According to DFT-r2SCAN, Sn4Si4C5Ge3 (space group Pm) has an energy of formation of 0.5 eV per atom. At the DFT-PBE level, Ca$_3$BN$_3$ (space group P4/mmm, No. 123) (remark: doubtful: it includes the strain energy of another functional's geometry) shows an energy of formation of -1.3 eV per atom. According to DFT-PBEsol, neutral carbon at an interstitial site in YPtCd (space group I4mm, No. 107) (calculated in a cell of 27 atoms) has a density of states within about 0.4 eV of the Fermi level of 0.343 states/eV per atom. According to PBE+D3(BJ), an isolated sheet of 2H-niobium disulphide (N = 2 layers) has a density of states within about 0.2 eV of the Fermi level of 0.850 states/eV per atom. According to DFT-r2SCAN, Sn$_2$Ge$_3$ (space group Cm, No. 8) has a density of states within about 0.4 eV of the Fermi level of 0.043 states/eV per atom. At the r2SCAN+rVV10 level, a neutral O interstitial in YScSi2O7 (space group C2) (33-atom cell, from the pure elements) (remark: doubtful: it includes the strain energy of another functional's geometry) shows a defect formation energy of 1.6 eV. At the DFT-PBE level, aluminum antimonide (AlSb) (space group F$\bar{4}$3m, No. 216) shows a bulk modulus of 50 GPa. Measurements on it find a bulk modulus of 58.2 GPa (zincblende). At the DFT-PBEsol level, La$_2$InGaO$_6$ (space group R$\bar{3}$, No. 148) shows a mean electron mass of 0.52 electron masses.